crystal  symmetry  method  result
Ga4Cu3RuLa2  P-4m2, No. 115  r2SCAN  imaginary part of the interband dielectric function at 3 eV 8.5; imaginary part of the interband dielectric function at 5 eV 7.2
BiLa4Te3  Cmmm, No. 65  r²SCAN+rVV10  imaginary part of the interband dielectric function at 3 eV 6.1; imaginary part of the interband dielectric function at 5 eV 9.8
CuPt2Rh2  C2/m, No. 12  r2SCAN  imaginary part of the interband dielectric function at 3 eV 14; imaginary part of the interband dielectric function at 5 eV 4.9
ZnMgSr3  Cmcm, No. 63  r2SCAN  imaginary part of the interband dielectric function at 3 eV 4.9; imaginary part of the interband dielectric function at 5 eV 1.4
NiMoSi  Pnma, No. 62  r2SCAN  imaginary part of the interband dielectric function at 0.5 eV 73; imaginary part of the interband dielectric function at 0.75 eV 54; imaginary part of the interband dielectric function at 1 eV 34; imaginary part of the interband dielectric function at 1.25 eV 26; imaginary part of the interband dielectric function at 1.5 eV 25; imaginary part of the interband dielectric function at 2 eV 23
AuPt3  Pm-3m, No. 221  r2SCAN  imaginary part of the interband dielectric function at 3 eV 10; imaginary part of the interband dielectric function at 5 eV 4.5
Ru3NiP2  Pmc21, No. 26  r2SCAN  imaginary part of the interband dielectric function at 3 eV 17; imaginary part of the interband dielectric function at 5 eV 10
CuPd6Fe  P4/mmm, No. 123  r2SCAN  imaginary part of the interband dielectric function at 0.5 eV 38; imaginary part of the interband dielectric function at 0.75 eV 48; imaginary part of the interband dielectric function at 1 eV 50; imaginary part of the interband dielectric function at 1.25 eV 46; imaginary part of the interband dielectric function at 1.5 eV 38; imaginary part of the interband dielectric function at 2 eV 23
HfZrNi  Fmmm  r2SCAN  imaginary part of the interband dielectric function at 0.5 eV 116; imaginary part of the interband dielectric function at 0.75 eV 85; imaginary part of the interband dielectric function at 1 eV 57; imaginary part of the interband dielectric function at 1.25 eV 44; imaginary part of the interband dielectric function at 1.5 eV 35; imaginary part of the interband dielectric function at 2 eV 22
RuY2B6  Pbam, No. 55  r2SCAN  imaginary part of the interband dielectric function at 3 eV 16; imaginary part of the interband dielectric function at 5 eV 9.2
TiTa6Ru5  Cmmm  r2SCAN  imaginary part of the interband dielectric function at 0.5 eV 82; imaginary part of the interband dielectric function at 0.75 eV 60; imaginary part of the interband dielectric function at 1 eV 49; imaginary part of the interband dielectric function at 1.25 eV 43; imaginary part of the interband dielectric function at 1.5 eV 38; imaginary part of the interband dielectric function at 2 eV 29
Sr4AuGa3  Pmm2  r2SCAN  imaginary part of the interband dielectric function at 3 eV 5.7; imaginary part of the interband dielectric function at 5 eV 5.0